Computed values

Q: What does r²SCAN+rVV10 give for a (001)-oriented surface of orthorhombic LuSeF in Pmmn?
A: The VBM depth below vacuum is 5.15 eV.